First-principles data

| crystal | space group | system | functional | remark | result |
|---|---|---|---|---|---|
| NiAl3 | Pnma | interstitial O (O_i) | RPBE | not checked against measurements | defect formation energy relative to the lowest-energy O site at the Al-rich limit where a native defect becomes spontaneous 0.78 eV; defect formation energy relative to the lowest-energy O site at the Ni-rich limit where a native defect becomes spontaneous 0.00 eV; defect formation energy relative to the lowest-energy O site, with chemical potentials halfway between their extremes 0.00 eV |
| bare TiN(100) | - | reaction [CH3S]* + Ru(tmm)(CO)3 → [CH3S]Ru(tmm)(CO)2* + CO (Ru(tmm)(CO)3 = tricarbonyl(trimethylenemethane)ruthenium) at a full inhibitor layer of methanethiol (bound by MeSH → CH3S* + ½ H2; 6.2 per nm²), 1.78 nm² cell, gas at 10 Pa | transition-state theory on rev-vdW-DF2//r2SCAN+rVV10 | not checked against measurements; an unconfirmed saddle; with estimated vibrations | Arrhenius activation energy for reaction from the adsorbed state (250 °C) 1.87 eV; log10(k/s⁻¹) from the adsorbed state at 250 °C -6.8; log10 γ (γ = reaction probability per collision) at 250 °C -21.7 |
| clean Mo(110) surface | - | O atom (bonded to 3 Mo of the surface; one of 2 alike) of reacted RuO4 (split into ORu (on Mo) and 3 × O (on Mo)), coverage 0.89 per nm² | PBEsol ΔSCF on r2SCAN+rVV10 geometries | not checked against measurements; other products may be lower | ΔBE(O 1s) vs. O bonded to Ru in RuO4(g) (adsorbate-free surface work function Φ added) -4.24 eV |
| amorphous SiO2 with 4.1×10¹⁴ OH/cm² | - | reaction O-H* + Ru(EtCp)2 → O-Ru(EtCp)* + EtCpH (Ru(EtCp)2 = bis(ethylcyclopentadienyl)ruthenium) at a full inhibitor layer of butyl(dimethylamino)dimethylsilane (bound by SiMe2(nBu)(NMe2) + H* → SiC6H15* + C2H7N; 2.1 per nm²), less one molecule per cell,, 1.45 nm² cell | HSE06-D3(BJ)//r2SCAN+rVV10 | not checked against measurements; one patch of a glass that a learned potential made; the separated products may be too high; the slab has a lower form | reaction energy between isolated reactants and isolated products 1.84 eV |
| H-covered, 2×2-reconstructed In0.5Ga0.5P(001) surface | - | reaction Al(CH3)3(g) + H* → Al(CH3)2* + CH4(g) (exchange with a surface group; the molecule's C atom bonds to the surface group's H atom, and the rest of the molecule stays on the surface) at a surface P atom, one H on each dimer, 1.28 nm² cell | r2SCAN+rVV10 | one random arrangement of the alloy | d(C–H) at the TS (bond formed) 1.50 Å; d(Al–C) at the TS (bond cleaved) 2.11 Å; d(P–H) at the TS (bond cleaved) 1.67 Å; lower bound on the magnitude of the imaginary frequency at the transition state 1006 1/cm |
| (21-30)-oriented 180° domain wall in ZnS with the wurtzite structure | - | an IDB* with a kink every 2½ cells, whose step moves those kinks | LDA on r2SCAN+rVV10 geometries | not checked against measurements | wall energy 204.7 mJ/m²; Peierls barrier of the domain wall per unit area 98.6 mJ/m² |
| polar orthorhombic (Pca21) Hf0.5Zr0.5O2 with Si on 6.25% of the cation sites | - | clamped to the polar phase's (001) plane at -2% biaxial strain, in its own lowest orientation, one quasi-random Hf15Zr15Si2O64 cell | HSE06 on r2SCAN+rVV10 geometries | not checked against measurements | ΔE vs. polar Pca21 film -4.8 meV per formula unit |
| Hf(NMe2)4 adsorbed on bare NiSi(010), in the setting Pnma, whose b is the shortest axis | - | coverage 0.44 per nm², intact | r2SCAN+rVV10 | not checked against measurements; partly dissociated, with a bond stretched by over 18%; the thin slab distorts; the surface is metastable, as it has a lower form | E_slab+ads − E_slab − E_ads,free -3.73 eV |
| IGZO | P2/m | substitutional S on the O site (S_O), with its cations ordered, on the O site with 2 Ga + 2 Zn neighbours at a mean 2.03 Å, net spin 0 μB at charge +2 and 1 μB at charge +1, in a metastable form at charge +2 | HSE06 hybrid DFT | one charge is never the lowest (negative U); a lower electronic state was found; one vibration describes it poorly; from an extrapolated curve; such barriers missed their lab check, and real ones can be far lower | classical thermal barrier for electron capture from the 1D configuration-coordinate model, starting charge state +2 0.18 eV; Marcus-theory energy barrier to electron capture, initial charge +2 0.02 eV; activation barrier for capture of a hole at charge +1, Marcus model 0.22 eV |
| (0001)-oriented α-Al2O3 with a hydroxylated surface, 15.3 bridge-bonded OH per nm² | - | reaction O-H* + Hf(MeCp)2Me(OMe) → O-Hf(MeCp)2(OMe)* + CH4 (first ligand exchange), 1.37 nm² cell | transition-state theory on ωB97M-V//r2SCAN+rVV10 | r2SCAN+rVV10 missed its lab check on barriers | lg(k/s⁻¹), adsorbed state → TS, at 100 °C -11.4; lg(k/s⁻¹), adsorbed state → TS, at 200 °C -6.2; lg(k/s⁻¹), adsorbed state → TS, at 300 °C -2.8; lg(k/s⁻¹), adsorbed state → TS, at 400 °C -0.5 |
| gaseous Bi(SiH3)3⁺ | - | doublet, cation of: tris(silyl)bismuth | ωB97X-D3(BJ) | - | zero-point energy E_ZP 2.053 eV |
| gaseous SiEt(NMe2)3 | - | name: tris(dimethylamino)(ethyl)silane | binary-encounter-Bethe (BEB) theory on Hartree-Fock orbitals with an ωB97M-V threshold | not checked against measurements | total electron-impact ionization cross section at the peak 31.5 Å²; electron energy at which the ionization cross section peaks 76 eV |
| 4H-SiC (P63mc) with P on 2.78% of the C sites (1.3×10²¹ cm⁻³) | - | periodic array of neutral dopants, site beside 4 Si (hexagonal), at the undoped r2SCAN lattice, site symmetry 3m, no spin-orbit coupling | HSE06 on r2SCAN geometries | this method missed its lab check; another form is close in energy, and other methods may prefer it | E_F − E_VBM 3.312 eV; m*_e,opt 0.432 m_e; Drude plasma frequency 2.07 eV |
| wurtzite CoO(0001) with 5.7 bridging OH per nm² (a model of cobalt's native oxide) | - | reaction Ru(tmm)(CO)3 → C7H5O3Ru* + H* (by C-H scission, and then H2O leaves to the gas; Ru(tmm)(CO)3 = tricarbonyl(trimethylenemethane)ruthenium) at a full inhibitor layer of acetic acid (bound by AcOH + OH* → C2H3O2* + H2O; 5.7 per nm²), less one molecule per cell,, 1.40 nm² cell | optB88-vdW//r2SCAN+rVV10 | not checked against measurements; this method nearly closes the oxide's gap | E(adsorbed products) − E(separated reactants) 0.15 eV; reaction energy between isolated reactants and isolated products 0.90 eV |
| F(ads) on bare GaSb(110), atomic adsorption | - | coverage 0.63 per nm² | rev-vdW-DF2//r2SCAN+rVV10 | the same calculation in r2SCAN+rVV10 missed its lab check; a self-trapped state could be lower; the gap nearly closes, so it's sensitive to the cell and method | E_slab+ads − E_slab − E_ads,free -4.26 eV; adsorption energy using one-half the total energy of free F2 as the zero -3.08 eV |
| RuOF3 + SiCl3F abstraction channel of the gas-phase RuOF4 + SiCl3 reaction | - | - | collision theory for hard spheres 5 Å across | not checked against measurements; no saddle was found, and the real rate may be far lower | log10 of an upper bound on the high-pressure-limit rate coefficient in cm³ molecule⁻¹ s⁻¹ at 100 °C -9.6; log10 of an upper bound on the high-pressure-limit rate coefficient in cm³ molecule⁻¹ s⁻¹ at 200 °C -9.6; log10 of an upper bound on the high-pressure-limit rate coefficient in cm³ molecule⁻¹ s⁻¹ at 300 °C -9.5; log10 of an upper bound on the high-pressure-limit rate coefficient in cm³ molecule⁻¹ s⁻¹ at 400 °C -9.5 |